{"formula": "BaCaN₁₂", "sg": "Pm", "xc": "vdW-DF", "theoretical E_gap [eV]": 3.6}
{"formula": "As₂B₃Sb", "sg": "I-4m2", "case": "+2% biaxial strain in the (001) plane", "xc": "GW (G0W0 from PBEsol)", "theoretical E_gap [eV]": 1.1}
{"formula": "CrGa2O4", "sg": "P-3m1", "xc": "DFT-LDA", "theoretical E_gap [eV]": 0.0}
{"formula": "Al2S3", "sg": "C2/m", "xc": "GGA-PBEsol", "theoretical E_gap [eV]": 1.5, "experiment": "Al2S3 (α, P61): band gap = 4.1 eV (300 K)"}
{"formula": "Cd₂SSe₃Sn₂", "sg": "R3m", "case": "on the lattice of Sn2Ge2SSe3", "xc": "HSEsol", "remark": "doubtful: the gap is so narrow that the bands may be crossed or inverted", "theoretical E_gap [eV]": 0.1}
{"formula": "InLuMg₂Y₂", "sg": "P-3m1", "case": "+1.5% biaxial strain in the (0001) plane", "xc": "GGA-PBEsol", "theoretical E_gap [eV]": 0.0}
{"formula": "SiGe3O8", "sg": "P-4", "case": "+2.4% biaxial strain in the (001) plane, other dimensions held", "xc": "r2SCAN50", "theoretical E_gap [eV]": 10.0}
{"formula": "RbLaSTe", "sg": "R3m", "xc": "HSE", "theoretical E_gap [eV]": 2.4}